First-principles data

DFT (r2SCAN) predicts that Y2CoInC [P4/mmm, #123] has a ΔE_f of -0.4 eV per atom.

r²SCAN shifted to the HSE06 gap gives zircon-type thulium orthophosphate (remark: 4f levels left out) a lowest photon energy with direct absorption coefficient α_dir ≥ 1 μm⁻¹ of 8.45 eV, a calculated optical absorption onset relative to E_g of 0.32 eV, a lowest photon energy with direct absorption coefficient α_dir ≥ 10 μm⁻¹ of 8.59 eV, a 589 nm absorption coefficient due to k-conserving transitions of 0.00 per μm and a maximum theoretical PV efficiency for a 0.5-micrometer-thick absorber (direct absorption only) of 0.0 %.

DFT (r2SCAN) gives Cu2NpO4 [C2/m] a volume of 13 Å³/atom.

r²SCAN+rVV10 predicts that AsP2 [C2/m, #12] has a mean Bader basin volume V_Bader of As of 26.9 Å3 and a mean Bader basin volume V_Bader of P of 21.0 Å3.